Calculated properties

lanthanum replacing hafnium paired with a vacancy of oxygen at the 180-degree domain wall on (010) in polar orthorhombic (Pca21) HfO2, Pbca-like wall with tetragonal mode reversed and polar layers in registry, q = +1, defect pair at (0, 0, 0) and (-0.25, -0.25, 0.25) in the nonpolar parent cell, 3-fold coordinated O site, one pair per 53 Å² of wall, wall motion with O passing through the cation plane / r²SCAN+rVV10 (remark: not checked against measurements; uncorrected for its images' field, which can attract the wall) / activation energy for the domain wall to step through the defect (easier direction) 0.523 eV / energy barrier for the DW to step through the point defect, hard direction of motion 0.573 eV / overall migration barrier of the domain wall past the defect in the easier direction 1.054 eV / Ea for domain-wall motion past the defect (overall, hard direction) 1.060 eV